DFT results

| Formula | Space group | Method | Lowest zone-centre optic mode frequency (negative when imaginary) [cm⁻¹] |
|---|---|---|---|
| ReNiGe | F$\bar{4}$3m | MACE-MPA-0 (machine-learned potential) | 135.8 |